DFT results

the aqueous cleavage of the Ge-Si bond of GeH2(SiH3)-SiH3 (a cluster model of SiGe) by OH⁻, 6 further explicit waters, etchant at 1 mol/L, direct path with no adduct; ωB97M-V/SMD//B3LYP-D4 (remark: this method missed its lab check; no saddle was found, so a constrained structure stands in for it); first transition-state electronic energy relative to the reactant asymptote (Ge–O formation, Ge–Si scission): 66.4 kJ/mol
HF-mediated Sc–N bond scission in the ScN model cluster Sc(OH)2(H2O)-NHSc(OH)2(H2O) in water, 3 additional explicit waters, etchant concentration 1 mol/L, via initial coordination of the entering group to the metal; ωB97M-V/SMD//B3LYP-D4 (remark: this method missed its lab check; includes the metal's uptake of water; the metal may hold too few waters; forms with a further bridge, which can be much lower, were left out); electronic energy of the first transition state (Sc-F bond formation) relative to the separated reactants: -157.1 kJ/mol; E_elec(TS2, Sc–N breaking and H transfer) − E_elec(separated reactants): -155.1 kJ/mol
aqueous cleavage of the Ge-Ge bond of Ge(OH)2-Ge on an edge of a ten-atom cage cut from germanium and capped with H, as on a (100) face (a cluster model of germanium) by water, 3 additional explicit water molecules, pure water, direct pathway without an adduct; ωB97M-V/SMD//B3LYP-D4 (remark: this method missed its lab check; no saddle was found, so a constrained structure stands in for it); electronic energy of the first transition state relative to the separated reactants (Ge-O forms and Ge-Ge breaks): 84.7 kJ/mol
Si–O bond cleavage in Si(OSiH3)2F-OSiH3 (a cluster model of SiO2) by OH⁻ in aqueous solution, microsolvated by 3 extra waters, 1 mol/L etchant, associative route; ωB97M-V/SMD//B3LYP-D4 (remark: this method missed its lab check; no saddle was found, so a constrained structure stands in for it); electronic energy of the first transition state (Si-O bond formation) relative to the separated reactants: -40.9 kJ/mol